First-principles data

formula & method & valence-band edge of the film above that of the substrate [eV] & conduction-band edge of the film above that of the substrate [eV] \\
\hline
CuAlTe$_2$(110)/MgS(100) interface & r2SCAN+rVV10 with HSE06 band edges & 2.02 & 0.301 \\
LaCuOSe(102)/cubic GeTe(110) interface & r2SCAN+rVV10 with HSE06 band edges & -0.732 & 1.61 \\
Fm-3m CaF2(111) on P-3m1 HfSe2(0001) & r2SCAN+rVV10 with HSE06 band edges & -3.74 & 4.76 \\
F-43m SiC(110) on Pm-3m Sr3BiN(110) & r2SCAN+rVV10 with HSE06 band edges & -0.636 & 0.862 \\
AlInAs$_2$(112) [zincblende (110)]/SiO$_2$(100) (P4$_1$2$_1$2) interface & r2SCAN+rVV10 with HSE06 band edges & 3.16 & -2.99 \\
InGaSb$_2$(100) [zincblende (110)]/Ga$_2$AsP(112) [zincblende (110)] interface & r2SCAN+rVV10 with HSE06 band edges & 0.420 & -1.23 \\
RbLaO$_2$(0001)/BaAgSb(10-12) interface & r2SCAN+rVV10 with HSE06 band edges & -0.622 & 3.77 \\
I-42d AgGaTe2(101) on Fd-3m Si(110) & r2SCAN+rVV10 with HSE06 band edges & 0.00386 & -0.0533 \\
Cmcm SnSe(111) on R-3m BaGeF6(01-12) & r2SCAN+rVV10 with HSE06 band edges & 5.84 & -2.22 \\
PbS(100)/Sr$_2$In$_2$O$_5$(100) interface & r2SCAN+rVV10 with HSE06 band edges & 1.54 & -0.310 \\
F-43m GaN(110) on Fd-3m ZnAl2O4(110) & r2SCAN+rVV10 with HSE06 band edges & 1.51 & -1.52 \\
AgAlO$_2$(10-10)/BaSnO$_3$(100) interface, coincidence cell 2 & r2SCAN+rVV10 with HSE06 band edges & 0.687 & 0.979 \\
trigonal SiO$_2$(10-10)/MgF$_2$(110) interface & r2SCAN+rVV10 with HSE06 band edges & 1.86 & 0.0918 \\
LiC(011)/LiCl(100) interface & r2SCAN+rVV10 with HSE06 band edges & 1.25 & -2.00 \\
I41/amd YPO4(100) on P42/mnm SnO2(101), fit 2 & r2SCAN+rVV10 with HSE06 band edges & -0.560 & 4.46 \\
F-43m CdSe(110) on P63/mmc MoTe2(0001) & r2SCAN+rVV10 with HSE06 band edges & -0.786 & -0.604 \\